Task: estimate the r2SCAN meta-GGA result for the Nᵢ defect in rhombohedral LaAlO₃.
Answer: nitrogen Bader net charge at a total defect charge of +3 0.31 e, nitrogen Bader net charge at a total defect charge of +2 0.10 e, nitrogen Bader net charge at a total defect charge of +1 -0.21 e, nitrogen Bader net charge at a total defect charge of 0 -0.69 e and nitrogen Bader net charge at a total defect charge of -1 -1.12 e